DFT results

compound, symmetry, case, theory, remark, result
Gd-doped polar orthorhombic Hf0.5Zr0.5O2 (Pca2₁) with Gd on 6.25% of cation sites and charge-compensating vacancies on 1.56% of O sites, -, "(001) layer, 0% biaxial strain, one quasi-random Hf15Zr15Gd2O63 structure, lowest polarization-inversion path found with no constraint on the path, 32 formula units", r2SCAN+rVV10, 4f levels left out, transition-state cell volume normalised by the number of cation sites 34.04 Å³; calculated band gap Eg (at the transition state) 4.11 eV
wurtzite gallium nitride, P63mc, "As atom occupying a Ga lattice site (AsGa), under the most favourable growth conditions for the dopant, Δμ_As = -0.63 eV and Δμ_Ga = -0.27 eV relative to the elemental phases", r2SCAN with HSE06 band edges, not checked against measurements, defect formation energy at the valence band maximum (q = +2) -0.42 eV; formation energy ΔEf with the Fermi level at the center of the bandgap 2.79 eV
gas-phase dissociation Ga(vinyl) → Ga + C2H3, -, -, PBE0-D3(BJ)//ωB97X-D3(BJ), not checked against measurements, BDE at 0 K 2.96 eV
O_i in a-In-Ga-Zn-O (In:Ga:Zn = 1:4:1), -, "peroxo site (q = 0 geometry), O(1)–In 2.19/2.19 Å, O(2)–Ga 1.87 Å, O(2)–In 2.27 Å", r2SCAN, "a learned potential made the glass; not checked against measurements, and a related check on crystals missed; a single hole may be bound too weakly; one site in one model; includes a lasting rearrangement of the glass; a lower form of another sort isn't counted", (0/−) CTL below the CBM 0.95 eV; (−/2−) CTL below the CBM 1.50 eV; (0/−) CTL above the VBM 0.73 eV; (−/2−) CTL above the VBM 0.18 eV
rutile TiO2 with 2 Sc for Ti and 1 Mo for Ti in 8 formula units, -, "lowest arrangement found, stress-free, space group Imm2, the ideal rutile cell's axes a ≤ b", r2SCAN+rVV10, "this method missed its lab check; the cell is polar, so this may be a frozen ferroelectric's response; undoped rutile TiO2 comes out much too soft", "polar soft-mode frequency ωSM along a 99 cm⁻¹; soft-mode frequency ωs in the b direction 99 cm⁻¹; frequency of the c-polarised soft phonon 105 cm⁻¹; soft-mode fraction of the ionic dielectric constant along a 0.22; soft-mode fraction of the ionic dielectric tensor component ε_ion,bb 0.22; ratio of the soft-mode dielectric strength to the ionic permittivity along c 0.22"
gas-phase DEA reaction ReO2F + e⁻ → ReO2⁻ + F, -, -, PBE0-D3(BJ)//ωB97X-D3(BJ), not checked against measurements, thermochemical onset at 0 K 3.48 eV
Ti2N (dititanium nitride), P42/mnm, "vacancy-assisted Co migration, at a Ti lattice site with a paired Ti vacancy, rich limits bounded by the pure elements or by spontaneously forming vacancies, no competing compounds included", RPBE on r2SCAN geometries, the same calculation in r2SCAN missed its lab check; diffusion in real samples may be far faster, "Ea for diffusion, equilibrium cv, Ti-rich 5.17 eV; Ea for diffusion, equilibrium cv, N-rich 3.40 eV"
"NiSi(010) (clean surface, Pnma indexing, b = shortest axis)", -, "Cl atom (bonded to Mo) of intact adsorbed MoOCl4, surface coverage 0.89 nm⁻²", r2SCAN on r2SCAN+rVV10 geometries, "the thin slab distorts; the surface is metastable, as it has a lower form; at best metastable, as a reacted form is lower", ground-state Bader charge of Cl -0.49 e
gas-phase reaction P(NMe2)3 + H2O → P(NMe2)2(OH) + HNMe2, -, -, r2SCAN-D4//PBE0-D3(BJ), not checked against measurements; the barrier from the reactants' complex may be much higher, "ΔH‡ (298 K), one step, relative to separated reactants 107.7 kJ/mol"
Re at the Σ5 (210)[001] symmetric tilt grain boundary in bcc Mo, -, one solute atom per 0.89 nm², PBEsol, the same calculation in r2SCAN missed its lab check, segregation energy at the preferred site with respect to the substitutional position in bulk Mo (negative = exothermic) -0.30 eV
wurtzite AlN with B on 8.33% of the cation sites and Y on 8.33% of the cation sites, -, "stress-free, one quasi-random Al40B4Y4N48 cell", r2SCAN, the same calculation in r2SCAN+rVV10 missed its lab check, kt² 8.2 %
"Ar–Pd pair (neutral atoms, isolated)", -, "lowest state found, impact parameter b = 0, vs. Ecm", scalar-relativistic PBE0, not checked against measurements, r_min(E = 1 eV) 1.983 Å; r_min(E = 3 eV) 1.791 Å; r_min(E = 10 eV) 1.550 Å; r_min(E = 30 eV) 1.305 Å; r_min(E = 100 eV) 1.028 Å; r_min(E = 300 eV) 0.803 Å
unsupported 6-cation-layer slab model of the rutile (P42/mnm) SnO2 (101) surface, -, "NH3 adsorbed on both faces, 1 per 27 Å² on each", r2SCAN+rVV10, not checked against measurements, "layer-averaged bond length for cation layer 1 (layer 1 outermost, both faces averaged) 2.062 Å; layer-averaged bond length for cation layer 2 (layer 1 outermost, both faces averaged) 2.060 Å; layer-averaged bond length for cation layer 3 (layer 1 outermost, both faces averaged) 2.061 Å"
"a-InGaZnO4 (low density, 5.24 g/cc)", -, "O atom (neighbours Zn at 1.92 Å (which has 4 O), Zn at 2.11 Å (5 O), In at 2.12 Å (6 O), In at 2.16 Å (6 O)), pristine, quenched model 2, 1 eV broadening, energies calibrated against the measured ZnO peak", r2SCAN with half a core hole, not checked against measurements; a learned potential made the glass, peak absorption cross section at the oxygen K edge (1st peak out of 2) 1.21 Mb; O K-edge XAS intensity at the top of peak 2 of 2 (as a cross section) 0.92 Mb
bare Cu(111), -, "inhibitor layer of trimethoxy(phenyl)silane (bound by SiPh(OMe)3 → SiC9H13O3* + ½ H2), 1.48 nm² cell", r2SCAN+rVV10, this method missed its lab check on layers' densities and losses; the full layer is unfavourable at 200 °C and 100 Pa; this layer may not form, reaction energy per newly adsorbed molecule as the surface density rises from 1.3 to 2 molecules/nm² -0.08 eV; reaction energy per newly adsorbed molecule as the surface density rises from 2 to 2.7 molecules/nm² 0.48 eV
Rh(111) with adsorbed Rh(C2H4)2, -, -, rev-vdW-DF2, this method missed its lab check, formation energy w.r.t. Rh(s) + CH4(g) + H2(g) 3.50 eV
a-In-Ga-O (cation ratio In:Ga = 3:1), -, "O atom (neighbours In at 2.00 Å (which has 5 O), In at 2.03 Å (5 O), In at 2.24 Å (6 O), In at 2.62 Å (6 O); 2.72 Å from the defect) at an O vacancy holding one H (charge +1; as H on metal; the missing O was bonded to 3 In; nearest metals In at 2.0 Å, In at 2.1 Å, In at 2.2 Å, In at 3.7 Å and In at 3.7 Å)", LAK ΔSCF on r2SCAN geometries, "not checked against measurements; a learned potential made the glass; without the cell's charged background, about 0.2 eV higher per unit of positive charge", XPS chemical shift ΔEb of the O 1s level relative to its mean in the defect-free film -0.35 eV
non-defect Zn-O bond near the interface of a-InGa3Zn2O8 covered by a-Al2O3, -, "0.5 Å into the amorphous InGa3Zn2O8 from interface 2, total charge 0, reaction: among the atoms of Zn-O + H2O, a step that breaks O-Al, Al-O and O-H and forms In-O, O-Al and O-H", HISS + transition-state theory with a kT/h prefactor, one path at one site in one model; a more direct path may be much lower; not checked against measurements, "order of magnitude, log10(k/s⁻¹), of the forward rate with zero-point vibrational energy correction at 125 °C 7.3; order of magnitude, log10(k/s⁻¹), of the forward rate with zero-point vibrational energy correction at 400 °C 9.8; decadic logarithm of the ZPVE-corrected rate constant of the reverse reaction in s⁻¹ at 125 °C 10.9; decadic logarithm of the ZPVE-corrected rate constant of the reverse reaction in s⁻¹ at 400 °C 12.0"
"third saddle point on the path by which water, aided by H3PO4, cleaves the Si–N bond of the silicon nitride model compound Si(NH2)3-NHSiH3 in aqueous solution", -, "3 further explicit waters, etchant at 1 mol/L, associative path; at this point: 3 H transfers", ωB97M-V/SMD//B3LYP-D4, -, Wiberg bond order (WBO) of the silicon–nitrogen bond to the leaving group 0.79; IAO charge on the central Si atom 1.73 e; intrinsic atomic orbital (IAO) charge of the departing nitrogen -1.18 e
"Al2O3(0001) (α phase, clean surface)", -, "etch step PF3(g) → F (on 1 Al) + PF2 (on 1 Al and 1 O) (PF3 breaking its P-F bond), simulation cell of 1.37 nm²", RPBE//r2SCAN+rVV10, not checked against measurements, reaction barrier measured from the adsorbed initial state 0.42 eV; transition-state energy minus the sum of the isolated reactant energies 0.34 eV; reverse activation energy 1.59 eV
Σ31 (7-32)[11-2] symmetric tilt grain boundary in fcc Ir, -, -, RPBE, not checked against measurements, separation energy 3.78 J m⁻²
amorphous TiO2 with 4.1 OH per nm², -, "tetrakis(dimethylamido)hafnium adsorbed on a full inhibitor layer of bis(dimethylamino)dimethylsilane (bound by SiMe2(NMe2)2 + H* → SiC4H12N* + C2H7N; 2.0 per nm²), less one molecule per cell,, 1.46 nm² cell", rev-vdW-DF2//r2SCAN+rVV10, not checked against measurements; one patch of a glass that a learned potential made, molecular ΔE_ads (negative for binding) -1.59 eV
Ta(N(CH3)2)(NH2)* → Ta(NH2)* + N(CH3)2* on the N-terminated ε-TaN(10-11) surface, -, -, r2SCAN+rVV10//rev-vdW-DF2, this method puts whole depositions too far uphill, ΔE of reaction with adsorbates at infinite separation 0.15 eV
gaseous CH2F⁻, -, "singlet, anion of: fluoromethyl radical", ωB97X-D3(BJ), -, Hirshfeld charge of the carbon atom -0.56 e; Hirshfeld charge on each H atom -0.07 e; Hirshfeld charge of the fluorine atom -0.30 e
gaseous RuF4, -, name: ruthenium tetrafluoride, r2SCAN-D4//ωB97X-D3(BJ), not checked against measurements, vertical ionization energy 11.94 eV; EA (vertical) 3.60 eV; AEA 4.03 eV; VDE (anion) 4.10 eV
hcp ruthenium, P63/mmc, "C_i migration, path: the lowest for long-range travel along one line", r2SCAN, a rival form or path lies close; the same calculation in PBEsol missed its lab check, "minimum eigenvalue of ΔPij = Pij(saddle) − ⟨Pij(ground state)⟩, averaged over orientations, P being the elastic dipole tensor (positive for expansion) -9.7 eV; middle eigenvalue of ΔP = P_saddle − ⟨P_ground state⟩, with ⟨ ⟩ the average over orientations (positive for lattice expansion) 10.5 eV; highest principal value of the activation elastic dipole tensor (saddle point minus orientation-averaged ground state, positive for expansion) 10.5 eV"
an adlayer of atomic O on N/Ti-terminated TiN(100), -, 1.07 nm² cell, rev-vdW-DF2, "not checked against measurements; the surface itself rearranges; may be far too high, as forms that rebuild the surface were set aside", "average formation energy per adsorbed species at 11.2 per square nanometre, relative to O2 in the gas phase -1.95 eV"
aqueous [Ta(O2)(OH)4(H2O)]⁻, -, "distorted pentagonal bipyramidal, singlet, ligand bound by 2 O; ligand, in any protonation state: peroxide", ωB97M-V/SMD//B3LYP-D4 with no outer waters, -, lowest Wiberg bond order from Ta to the ligand's O 0.68; highest Wiberg bond order from Ta to the ligand's O 0.69; lowest Ta–OH WBI 0.68; maximum tantalum–hydroxide bond order (Wiberg) 0.76; Ta–O(water) Wiberg bond order 0.26
the reaction TiCl* + H* → Ti* + HCl* on Si-terminated TiSi(210) (axes b < c < a), -, -, optB88-vdW//rev-vdW-DF2, this method puts whole depositions too far uphill, ΔE of reaction with adsorbates at infinite separation 2.32 eV
Nb2N (diniobium nitride), P-31m, "Ru atom occupying a N lattice site (RuN), most stable of the symmetry-inequivalent sites", optB86b-vdW on r2SCAN geometries, not checked against measurements, "heat of solution of ruthenium (references: bulk Ru, N2) 7.07 eV"
a-Ta2O5 with an OH site density of 4.7 sites/nm², -, "MoO2Cl2 adsorbed on a full inhibitor layer of trimethoxy(propyl)silane (bound by Si(nPr)(OMe)3 + H* → SiC5H13O2* + CH4O; 1.6 per nm²), A = 1.27 nm² per cell", transition-state theory on rev-vdW-DF2//r2SCAN+rVV10, not checked against measurements; one patch of a glass that a learned potential made; the slab has a lower form; with estimated vibrations, kB T² d ln k_des/dT for molecular desorption at 400 °C 0.76 eV; log10 of the molecular desorption rate constant in s⁻¹ at 250 °C 10.5; log10 of the molecular desorption rate constant in s⁻¹ at 400 °C 12.1; log10 of the molecular desorption rate constant in s⁻¹ at 550 °C 13.2
a-WO3 surface (4.1 OH nm⁻²) representing the native oxide of tungsten, -, "reaction O-H* + MoCl5 → O-MoCl4* + HCl at a full inhibitor layer of butylphosphonic acid (bound by BuPO3H2 + OH* → PC4H10O3* + H2O; 1.4 per nm²), A = 1.46 nm² per cell", rev-vdW-DF2//r2SCAN+rVV10, "not checked against measurements; from a constrained structure, not a true saddle; one patch of a glass that a learned potential made; the products lie above the transition state", "transition-state level, with the zero of energy at the separated reactants 0.21 eV; inhibitor-induced shift in transition-state energy (inhibited minus uninhibited surface, each at its best site) 0.31 eV"